Computed values

Mg14AlSn (Amm2), neutral Al-on-Mg antisite (site 2 of 7), 32-atom cell by hybrid DFT (HSE06) (remark: doubtful) => density of states within about 0.4 eV of the Fermi level 0.364 states/eV per atom
VMoGe4 (Cmme) by BEEF-vdW => density of states within about 0.4 eV of the Fermi level 0.399 states/eV per atom
Ta4N5 (I4/m), calcium incorporated on the tantalum sublattice (Ca_Ta), 25% Ca doping by DFT (r2SCAN) => density of states within about 0.4 eV of the Fermi level 0.219 states/eV per atom
InGaSb2 (R3m), neutral Ga-on-In antisite (site 2 of 2), 32-atom cell by BEEF-vdW => density of states within about 0.4 eV of the Fermi level 0.071 states/eV per atom
C15 TiCo2 (Fd-3m), gallium incorporated on the cobalt sublattice (Ga_Co), 6.25% Ga doping by hybrid DFT (HSE06) => density of states within about 0.4 eV of the Fermi level 0.857 states/eV per atom
ordered Hf0.25Zr0.75Zn2 (P3m1) by MS0 => density of states within about 0.4 eV of the Fermi level 0.941 states/eV per atom
MgPd5Ga2 (I4/mmm) by optB88-vdW => density of states within about 0.4 eV of the Fermi level 0.265 states/eV per atom
TaCuGe (Pnma), neutral tantalum on the copper site (Ta_Cu), periodic cell with 24 atoms by r²SCAN+SOC => density of states within about 0.4 eV of the Fermi level 0.325 states/eV per atom
Sr2Pd3CuZn4 (P-4m2), gold incorporated on the zinc sublattice (Au_Zn) (site 3 of 3), 25% Au doping by vdW-DF-cx => density of states within about 0.4 eV of the Fermi level 0.338 states/eV per atom
ZrTi6Sn4 (R-3m), neutral Sn interstitial, 33-atom cell by SG4 => density of states within about 0.4 eV of the Fermi level 0.954 states/eV per atom
Ti8O15 (P-1), fluorine incorporated on the oxygen sublattice (F_O) (site 14 of 15), sublattice concentration 1/30 by DFT (r2SCAN) => density of states within about 0.4 eV of the Fermi level 0.408 states/eV per atom, spin polarisation near the Fermi level 49.77 %, net spin moment of the cell 4.99 μB, largest spin moment on one atom 0.423 μB
La2Fe4AsPN2 (Amm2) by DFT (r2SCAN) => density of states within about 0.4 eV of the Fermi level 0.501 states/eV per atom, spin polarisation near the Fermi level -33.70 %, shear modulus (Hill average) 74.23 GPa, Young's modulus (Hill average) 182.2 GPa, Poisson's ratio (Hill average) 0.228, longitudinal speed of sound in a polycrystal 5.512 km/s
BaSrCa2Pt (P4/mmm) by rev-vdW-DF2 => density of states within about 0.4 eV of the Fermi level 0.814 states/eV per atom
Zr6CoIn2 (P-62m), tantalum incorporated on the zirconium sublattice (Ta_Zr) (13-fold site), sublattice concentration 1/18 by hybrid DFT (HSE06) => density of states within about 0.4 eV of the Fermi level 0.816 states/eV per atom
Nb2Mo3Se10, sheet by hybrid DFT (HSE06) => density of states within about 0.4 eV of the Fermi level 0.155 states/eV per atom
Sn3Si4C3 (P1), neutral carbon monovacancy (V_C) (site 3 of 3), periodic cell with 30 atoms by r²SCAN+D3(BJ)-ATM => density of states within about 0.4 eV of the Fermi level 0.237 states/eV per atom
TaWS3Se (P1), P substituting for Se (next to 2 Ta and 1 W), 1 in 4 by DFT (r2SCAN) => density of states within about 0.4 eV of the Fermi level 0.421 states/eV per atom
AuAg5 (Pm) by DFT (r2SCAN) => density of states within about 0.4 eV of the Fermi level 0.274 states/eV per atom
Sr5Zn6 (Cmmm), neutral Zn vacancy (site 2 of 3), 33-atom cell by r²SCAN+SOC => density of states within about 0.4 eV of the Fermi level 0.809 states/eV per atom
BaMg2AgIn (I4mm) by hybrid DFT (HSE06) => density of states within about 0.4 eV of the Fermi level 0.635 states/eV per atom, shear modulus (Hill average) 12.24 GPa, Young's modulus (Hill average) 32.82 GPa, elastic constant C11 41.08 GPa, elastic constant C12 29.38 GPa, elastic constant C13 30.56 GPa
Ca2AgZn4Ge3 (P-4m2), neutral silver on the zinc site (Ag_Zn) (site 3 of 3), periodic cell with 30 atoms by HSE03 => density of states within about 0.4 eV of the Fermi level 0.242 states/eV per atom
Hf6Al2N (Fm-3m), neutral carbon interstitial (C_i), periodic cell with 36 atoms by HSE12s => density of states within about 0.4 eV of the Fermi level 0.558 states/eV per atom
Sc2Ir5P2 (P4/mmm), neutral iridium monovacancy (V_Ir) (12-fold site), periodic cell with 36 atoms by hybrid DFT (HSE06) => density of states within about 0.4 eV of the Fermi level 0.263 states/eV per atom
Y6Sb2As3Te (P-1), neutral tellurium interstitial (Te_i), periodic cell with 36 atoms by hybrid DFT (HSE06) => density of states within about 0.4 eV of the Fermi level 0.195 states/eV per atom
SrCa3Mg (Pm-3m), indium incorporated on the magnesium sublattice (In_Mg), sublattice concentration 1/6 by hybrid DFT (HSE06) => density of states within about 0.4 eV of the Fermi level 0.787 states/eV per atom
Hf3GaN2 (P6_3/mmc), silicon incorporated on the gallium sublattice (Si_Ga), 25% Si doping by r²SCAN+SOC => density of states within about 0.4 eV of the Fermi level 0.307 states/eV per atom
ZrMo3S8 (Imm2), phosphorus incorporated on the sulfur sublattice (P_S) (site 2 of 4), sublattice concentration 1/16 by r²SCAN+rVV10+SOC => density of states within about 0.4 eV of the Fermi level 0.321 states/eV per atom
Heusler VRu2Ga, neutral ruthenium on the gallium site (Ru_Ga), periodic cell with 32 atoms by SOGGA => density of states within about 0.4 eV of the Fermi level 0.434 states/eV per atom
Pt5InGe (P4/mmm) by HISS => density of states within about 0.4 eV of the Fermi level 0.299 states/eV per atom
Ca2Pd3NiAs4 (P-4m2) by r²SCAN+rVV10 => density of states within about 0.4 eV of the Fermi level 0.484 states/eV per atom
Rh4Ni (I4/m) by BEEF-vdW => density of states within about 0.4 eV of the Fermi level 1.565 states/eV per atom
Y6InTe5 (C2/m), neutral Te vacancy (site 1 of 3), 36-atom cell by r²SCAN+SOC => density of states within about 0.4 eV of the Fermi level 0.431 states/eV per atom